Computed values

crystal	symmetry	system	theory	result
Ba2HfO4	I4/mmm	(001) surface, 6.7 Å film	MACE-MPA-0 (machine-learned potential)	surface energy 0.5 J/m2
Ti₄Pt₅Zn (101)	P4/mmm	11.1 Å film	r²SCAN	density of states within about 0.2 eV of the Fermi level 0.745 states/eV per atom
Zr5Te6	P-3m1	Cl substituting for Te (site 1 of 3), 1 in 18	HSE	substitution energy 0.1 eV
RaPtBiO6	P312	neutral Pt interstitial, 27-atom cell	GGA-PBEsol	density of states within about 0.4 eV of the Fermi level 0.592 states/eV per atom